Calculated properties

formula  symmetry  functional  result
La2B3Cl  P-6m2, #187  DFT-r2SCAN  NN B–B separation 1.65 Å; nearest-neighbour La–B distance 2.70 Å; nearest-neighbour La–Cl distance 3.13 Å
trinickel silicide (Ni3Si)  I4/mmm, #139  DFT-r2SCAN  nearest-neighbour Ni–Si distance 2.42 Å; NN Ni–Ni separation 2.43 Å
Cd2CoNpO6  P21/c  r2SCAN+U  nearest-neighbour Co–O distance 2.06 Å; nearest-neighbour Np–O distance 2.06 Å; nearest-neighbour Cd–O distance 2.26 Å
Ni(BF4)2  C2/c, #15  r2SCAN+U+rVV10  nearest-neighbour B–F distance 1.34 Å; nearest-neighbour Ni–F distance 1.99 Å
Zr4RhAg  Cmmm, #65  DFT-r2SCAN  nearest-neighbour Zr–Ag distance 2.91 Å; nearest-neighbour Zr–Rh distance 2.91 Å
Fr2Li2GeO4  P-1  DFT-r2SCAN  nearest-neighbour Ge–O distance 1.74 Å; nearest-neighbour Li–O distance 1.89 Å; nearest-neighbour Fr–O distance 2.96 Å
C8H6CrO4  P-1, #2  r2SCAN+rVV10  nearest-neighbour H–C distance 1.08 Å; nearest-neighbour C–O distance 1.15 Å; nearest-neighbour Cr–C distance 1.83 Å
C16H14Br2N2  P2_1/c, #14  r2SCAN+rVV10  nearest-neighbour C–H distance 1.08 Å; nearest-neighbour C–N distance 1.27 Å; NN C–C separation 1.39 Å; nearest-neighbour C–Br distance 1.90 Å
Y4AgTe3  Cmmm, #65  r2SCAN+rVV10  nearest-neighbour Ag–Y distance 2.94 Å; nearest-neighbour Y–Te distance 3.05 Å
K2B2S5  Pnma, #62  r2SCAN+rVV10  nearest-neighbour B–S distance 1.76 Å; nearest-neighbour K–S distance 3.13 Å
Na2Y2PaS6  C2/m  r2SCAN+rVV10  nearest-neighbour Pa–S distance 2.72 Å; nearest-neighbour Y–S distance 2.73 Å; nearest-neighbour Na–S distance 2.90 Å
PdTeS  C2/m, #12  DFT-r2SCAN  NN S–S separation 2.07 Å; nearest-neighbour Pd–S distance 2.44 Å; nearest-neighbour Pd–Te distance 2.64 Å
Ti2AlB6  P6/mmm, #191  DFT-r2SCAN  NN B–B separation 1.73 Å; nearest-neighbour Ti–B distance 2.35 Å; nearest-neighbour Al–B distance 2.37 Å
MgCu4Al3  P4/mmm, #123  DFT-r2SCAN  nearest-neighbour Cu–Al distance 2.55 Å; nearest-neighbour Mg–Cu distance 2.63 Å
PrNiP  P63/mmc  DFT-r2SCAN  nearest-neighbour Ni–P distance 2.29 Å; nearest-neighbour Pr–Ni distance 3.07 Å; nearest-neighbour Pr–P distance 3.07 Å
FrRb3Au4  R-3m, #166  DFT-r2SCAN  nearest-neighbour Rb–Au distance 3.51 Å; nearest-neighbour Fr–Au distance 3.64 Å
Li2WF6  P4_2/mnm, #136  r2SCAN+U  nearest-neighbour W–F distance 1.96 Å; nearest-neighbour Li–F distance 2.02 Å
L21 ScPd2Al  -  DFT-r2SCAN  nearest-neighbour Pd–Al distance 2.75 Å; nearest-neighbour Sc–Pd distance 2.75 Å
MgCoNiAl  F-43m, #216  DFT-r2SCAN  nearest-neighbour Co–Al distance 2.53 Å; nearest-neighbour Mg–Co distance 2.53 Å; nearest-neighbour Mg–Ni distance 2.53 Å
CaLaGa2  P4/mmm  DFT-r2SCAN  nearest-neighbour Ca–Ga distance 3.15 Å; nearest-neighbour La–Ga distance 3.28 Å
Mg4In5Bi2  P-1, #2  DFT-r2SCAN  nearest-neighbour Mg–In distance 3.03 Å; nearest-neighbour Mg–Bi distance 3.05 Å; NN In–In separation 3.07 Å
Ca2Au9Sn  R-3m, #166  DFT-r2SCAN  NN Au–Au separation 2.76 Å; nearest-neighbour Ca–Au distance 3.13 Å; nearest-neighbour Au–Sn distance 3.24 Å
La2AgInTe5  Cmc2_1, #36  r2SCAN+rVV10  nearest-neighbour Ag–Te distance 2.75 Å; nearest-neighbour In–Te distance 2.79 Å; nearest-neighbour La–Te distance 3.28 Å
Y3Ru2Zn  P4/mmm, #123  DFT-r2SCAN  nearest-neighbour Y–Ru distance 2.91 Å; nearest-neighbour Y–Zn distance 3.10 Å
NaTm(SeO4)2  P-1  DFT-r2SCAN  nearest-neighbour Se–O distance 1.61 Å; nearest-neighbour Tm–O distance 2.27 Å; nearest-neighbour Na–O distance 2.28 Å
La6As3PSe2  C2/m, #12  r2SCAN+rVV10  nearest-neighbour La–As distance 3.01 Å; nearest-neighbour La–P distance 3.01 Å; nearest-neighbour La–Se distance 3.09 Å
Cd2(PO4)(OH)  P-1, #2  DFT-r2SCAN  nearest-neighbour H–O distance 0.97 Å; nearest-neighbour P–O distance 1.53 Å; nearest-neighbour Cd–O distance 2.20 Å
Na2TlAlO4  I-4, #82  DFT-r2SCAN  nearest-neighbour Al–O distance 1.77 Å; nearest-neighbour Tl–O distance 2.15 Å; nearest-neighbour Na–O distance 2.27 Å
Cr2Ni6Ru  C2/m, #12  DFT-r2SCAN  NN Ni–Ni separation 2.46 Å; nearest-neighbour Cr–Ru distance 2.50 Å
RhPd2Pt  P4/mmm, #123  DFT-r2SCAN  nearest-neighbour Rh–Pd distance 2.73 Å; NN Pt–Pt separation 2.74 Å
WMoCr4  F-43m, #216  DFT-r2SCAN  NN Cr–Cr separation 2.39 Å; nearest-neighbour Mo–Cr distance 2.81 Å; nearest-neighbour W–Cr distance 2.81 Å
TlPbCoCl5  C2/c  r2SCAN+U+rVV10  nearest-neighbour Co–Cl distance 2.28 Å; nearest-neighbour Pb–Cl distance 2.77 Å; nearest-neighbour Tl–Cl distance 3.01 Å